Within DFT-r2SCAN, the (010) surface of Ca5MnP4 [Cm] (8.1 Å film) (remark: not the ground state) is found to have a surface energy γ of 1.10 J m-2.